Computed values

Calculations on Zr₂Pt in I4/mcm with r2SCAN yield an energy width ΔE of the hyperbolic window of 0.00 eV and an interband ε2 averaged over 800–2500 nm of 57.

Calculations on Ta₂Fe in I4/mmm with r2SCAN yield an energy width ΔE of the hyperbolic window of 0.00 eV and an interband ε2 averaged over 800–2500 nm of 38.

Calculations on Y₃Mg₂RhIr₂Zn in Amm2 with r2SCAN yield an energy width ΔE of the hyperbolic window of 0.00 eV and an interband ε2 averaged over 800–2500 nm of 38.

Calculations on LiNb₂O₅ in Cmcm with r2SCAN yield an energy width ΔE of the hyperbolic window of 0.77 eV and an interband ε2 averaged over 800–2500 nm of 9.3.

With r2SCAN, we obtain for Mg₂Ag₅Au in Pbam an energy width ΔE of the hyperbolic window of 0.00 eV and an interband ε2 averaged over 800–2500 nm of 15.

With r2SCAN, we obtain for MoRh2Zn2 in Cmmm an energy width ΔE of the hyperbolic window of 0.00 eV and an interband ε2 averaged over 800–2500 nm of 44.

With r2SCAN, we obtain for Pd₂TaIn in P4/mmm an energy width ΔE of the hyperbolic window of 0.00 eV and an interband ε2 averaged over 800–2500 nm of 27.

With r2SCAN, we obtain for La₂ScAl₃ in R3̄m an energy width ΔE of the hyperbolic window of 0.00 eV and an interband ε2 averaged over 800–2500 nm of 50.

With r2SCAN, we obtain for BaPt2ZnSn in I-4m2 an energy width ΔE of the hyperbolic window of 0.00 eV and an interband ε2 averaged over 800–2500 nm of 28.

With r2SCAN, we obtain for La₂RhGa₂ in C2/m an energy width ΔE of the hyperbolic window of 0.00 eV and an interband ε2 averaged over 800–2500 nm of 38.

With r2SCAN, we obtain for UNiSb₂ in P4/nmm an energy width ΔE of the hyperbolic window of 0.00 eV and an interband ε2 averaged over 800–2500 nm of 40.

Calculations on La₂Au₄Zn₃Al in P4̄m2 with r2SCAN yield an energy width ΔE of the hyperbolic window of 0.00 eV and an interband ε2 averaged over 800–2500 nm of 48.

With r2SCAN, we obtain for Ca₃Cu₃Zn in C2/m an energy width ΔE of the hyperbolic window of 0.00 eV and an interband ε2 averaged over 800–2500 nm of 39.

With r2SCAN, we obtain for ordered Sr₀.₅Ca₀.₅Ga₂ in Immm an energy width ΔE of the hyperbolic window of 0.00 eV and an interband ε2 averaged over 800–2500 nm of 14.

Calculations on Mg₆Ag₅Ge in P2/m with r2SCAN yield an energy width ΔE of the hyperbolic window of 0.00 eV and an interband ε2 averaged over 800–2500 nm of 53.

With r2SCAN, we obtain for AgZr₃S₆ in R3̄ an energy width ΔE of the hyperbolic window of 0.34 eV and an interband ε2 averaged over 800–2500 nm of 0.81.